underdense amorphous InGaZnO4 of density 5.53 g/cm³, Ga atom (bonded to 4 O; 3.52 Å from the defect) at an O vacancy holding one H (charge +1; as H on metal; the missing O was bonded to 3 In and 1 Ga; nearest metals Ga at 1.9 Å, In at 2.5 Å, In at 2.5 Å, In at 2.6 Å and Ga at 3.3 Å) / HSE06 on r2SCAN geometries (remark: such values missed their lab check; a learned potential made the glass) / quadrupole coupling C_Q of ⁷¹Ga: -19.1 MHz